Computed values

compound	system	method	remark	distortion energy of the surface on adsorption [eV]	deformation energy of the adsorbate [eV]	interaction energy between the distorted adsorbate and distorted surface [eV]	change in nonlocal dispersion energy on adsorption [eV]	change in vibrational zero-point energy (ZPE) due to adsorption [eV]	harmonic wavenumber of the highest-frequency adsorbate mode [cm-1]
CO2 on a-HfO2 with 6.7 F per nm²	molecular adsorption, coverage 0.84 nm⁻²	r2SCAN+rVV10	one small patch, and a learned potential made the glass; the surface is metastable, as it has a lower form; a bond of the surface opens	0.13	0.02	-0.77	-0.14	0.03	2423